{"formula": "fluorite-type PtSn2", "sg": "Fm-3m", "case": "(111) surface, ending in Sn over Pt", "xc": "r²SCAN", "half the trace of the surface stress tensor (tensile positive) [N/m]": 2.0}
{"formula": "Sc3AsSe2", "sg": "Immm", "case": "(010) surface, ending in Sc3AsSe2 over Sc3AsSe2", "xc": "r²SCAN", "half the trace of the surface stress tensor (tensile positive) [N/m]": 2.1}